When cubic PdCu$_{4}$Sb [F$\bar{4}$3m] (under +1.12% shear between [001] and [110]) is calculated with r2SCAN meta-GGA, the density of states N(E) averaged over approximately E$_{F}$ ± 0.2 eV is 0.384 states/eV per atom, the energy difference ΔE with respect to the unstrained lattice is 0.232 meV per atom and the τ is 0.497 GPa. We ran DFT-LDA on tetragonal TiMoNiAu [P4mm] and found that its density of states N(E) averaged over approximately E$_{F}$ ± 0.2 eV is 1.232 states/eV per atom and its mean Fermi velocity ⟨v$_{F}$⟩ is 1.883 10⁵ m/s. We ran DFT (PBEsol) on orthorhombic Ba$_{2}$ScO$_{3}$ [Immm] (uniaxial [001] strain of +0.75%) and found that its density of states N(E) averaged over approximately E$_{F}$ ± 0.2 eV is 0.136 states/eV per atom, its energy difference ΔE with respect to the unstrained lattice is 0.414 meV per atom and its uniaxial stress (tension positive) is 0.972 GPa. We ran DFT-LDA on trigonal Ge$_{2}$SSe$_{2}$Te [P3m1] (at the lattice parameters of Zr$_{2}$SSe$_{2}$Te) and found that its density of states N(E) averaged over approximately E$_{F}$ ± 0.2 eV is 0.419 states/eV per atom. We ran r2SCAN+SOC on tetragonal InTiPt$_{6}$ [P4/mmm] and found that its density of states N(E) averaged over approximately E$_{F}$ ± 0.2 eV is 0.500 states/eV per atom. We ran vdW-DF2 on orthorhombic RuIr$_{3}$ [Pmmm] and found that its density of states N(E) averaged over approximately E$_{F}$ ± 0.2 eV is 1.137 states/eV per atom. When WTi3N4 [Pmm2] is calculated with DFT-LDA, the density of states N(E) averaged over approximately E$_{F}$ ± 0.2 eV is 0.726 states/eV per atom and the largest on-site spin moment is 0.001 μB. We ran HSE06 hybrid DFT on tetragonal CaAg$_{3}$Ga [I4mm] and found that its density of states N(E) averaged over approximately E$_{F}$ ± 0.2 eV is 0.336 states/eV per atom.